Simulation summary

According to r2SCAN, Ba1 Ni1 S2 (P4/nmm, #129) has a CIE 1976 lightness of 49, an a* value of 4, a colour coordinate b* of -5 and a CIELAB chroma C* of 6.
According to r2SCAN, Fe2 Rh1 Ti1 (F-43m, #216) has a CIE 1976 lightness of 80, an a* value of 2, a colour coordinate b* of 1 and a CIELAB chroma C* of 2.
According to r2SCAN, Co2 Hf1 Y1 (P4/mmm, #123) has a CIE 1976 lightness of 74, an a* value of -1, a colour coordinate b* of 1 and a CIELAB chroma C* of 1.
According to r2SCAN, Ca4LaGa5 (P4/mmm) has a CIE 1976 lightness of 84, an a* value of -1, a colour coordinate b* of 6 and a CIELAB chroma C* of 6.
At the r2SCAN level, Au3 La1 Pd1 (P2_1/m, #11) shows a CIE 1976 lightness of 74, an a* value of 1, a colour coordinate b* of 0.00 and a CIELAB chroma C* of 1.
According to r2SCAN, hcp Fe has a CIE 1976 lightness of 79, an a* value of 4, a colour coordinate b* of 0.00 and a CIELAB chroma C* of 4.
At the r2SCAN level, In1 P2 Se3 Y6 (C2/m, #12) shows a CIE 1976 lightness of 59, an a* value of 6, a colour coordinate b* of -1 and a CIELAB chroma C* of 6.
According to r2SCAN, Co3 Ga1 (P6_3/mmc, #194) has a CIE 1976 lightness of 84, an a* value of -1, a colour coordinate b* of 7 and a CIELAB chroma C* of 7.
At the r2SCAN level, Ca2 Sn1 Zn6 (P-3m1, #164) shows a CIE 1976 lightness of 87, an a* value of 2, a colour coordinate b* of 5 and a CIELAB chroma C* of 6.
According to r2SCAN, Sc4GaCSb (Cmcm) has a CIE 1976 lightness of 70, an a* value of 4, a colour coordinate b* of -2 and a CIELAB chroma C* of 4.
According to r2SCAN, Au7 Ga4 Y3 (C2/m, #12) has a CIE 1976 lightness of 80, an a* value of 1, a colour coordinate b* of 4 and a CIELAB chroma C* of 4.
According to r2SCAN, Ga2 Sc2 Y1 (P4/mbm, #127) has a CIE 1976 lightness of 76, an a* value of 4, a colour coordinate b* of 5 and a CIELAB chroma C* of 6.
At the r2SCAN level, Hf3 Mn2 Pt1 (P4/mmm, #123) shows a CIE 1976 lightness of 78, an a* value of 1, a colour coordinate b* of 0.00 and a CIELAB chroma C* of 1.
At the r2SCAN level, Au3 Bi1 Si1 (Pmn2_1, #31) shows a CIE 1976 lightness of 83, an a* value of 0.00, a colour coordinate b* of -1 and a CIELAB chroma C* of 1.
At the r2SCAN level, Au4 Ga3 Sn1 (Pmm2, #25) shows a CIE 1976 lightness of 91, an a* value of 0.00, a colour coordinate b* of 0.00 and a CIELAB chroma C* of 0.00.
At the r2SCAN level, SrPtZnGe2 (I-4m2) shows a CIE 1976 lightness of 71, an a* value of -2, a colour coordinate b* of -9 and a CIELAB chroma C* of 9.
At the r2SCAN+rVV10 level, Ni2 Sb1 Te2 (P6_3/mmc, #194) shows a CIE 1976 lightness of 80, an a* value of 1, a colour coordinate b* of 0.00 and a CIELAB chroma C* of 1.
At the r2SCAN level, Y2ZrRh2 (Immm) shows a CIE 1976 lightness of 79, an a* value of 1, a colour coordinate b* of 2 and a CIELAB chroma C* of 3.
At the r2SCAN level, B1 Ni2 Rh4 Sc2 (I4/mmm, #139) shows a CIE 1976 lightness of 79, an a* value of 1, a colour coordinate b* of -1 and a CIELAB chroma C* of 1.
According to r2SCAN, Co2 Cu1 Ga3 (P4/mmm, #123) has a CIE 1976 lightness of 75, an a* value of 0.00, a colour coordinate b* of 6 and a CIELAB chroma C* of 6.
At the r2SCAN level, TiV3 (Fm-3m) shows a CIE 1976 lightness of 75, an a* value of 3, a colour coordinate b* of 0.00 and a CIELAB chroma C* of 3.
At the r2SCAN level, C1 Ge1 Ta1 V1 (P6_3mc, #186) shows a CIE 1976 lightness of 75, an a* value of -2, a colour coordinate b* of -2 and a CIELAB chroma C* of 3.
According to r2SCAN, Ag3Pd3Se8 (R-3m) has a CIE 1976 lightness of 76, an a* value of 0.00, a colour coordinate b* of 0.00 and a CIELAB chroma C* of 0.00.
At the r2SCAN level, B1 Sb3 Zr5 (P6_3/mcm, #193) shows a CIE 1976 lightness of 76, an a* value of 0.00, a colour coordinate b* of 3 and a CIELAB chroma C* of 3.
According to r2SCAN, Cr1 Ni9 Zn2 (P4/mmm, #123) has a CIE 1976 lightness of 87, an a* value of 0.00, a colour coordinate b* of 6 and a CIELAB chroma C* of 6.
At the r2SCAN level, Bi2 Ni3 Se2 (R-3m, #166) shows a CIE 1976 lightness of 81, an a* value of 0.00, a colour coordinate b* of 2 and a CIELAB chroma C* of 2.
At the r2SCAN level, Ag4 Al3 Mg1 (C2/m, #12) shows a CIE 1976 lightness of 86, an a* value of 0.00, a colour coordinate b* of -2 and a CIELAB chroma C* of 2.
According to r2SCAN, Cu1 Rh1 Zr4 (Cmmm, #65) has a CIE 1976 lightness of 83, an a* value of 1, a colour coordinate b* of 2 and a CIELAB chroma C* of 3.
According to r2SCAN, Hf4CuN2 (Cmcm) has a CIE 1976 lightness of 74, an a* value of 1, a colour coordinate b* of 0.00 and a CIELAB chroma C* of 1.
At the r2SCAN level, Ca1 Pt2 Sb2 (P2_1/m, #11) shows a CIE 1976 lightness of 74, an a* value of 5, a colour coordinate b* of 7 and a CIELAB chroma C* of 8.
At the r2SCAN level, In3 La4 Sn1 (I4/mmm, #139) shows a CIE 1976 lightness of 81, an a* value of 3, a colour coordinate b* of 1 and a CIELAB chroma C* of 3.
According to r2SCAN, Ru1 Ta5 (C2/m, #12) has a CIE 1976 lightness of 81, an a* value of 0.00, a colour coordinate b* of 1 and a CIELAB chroma C* of 1.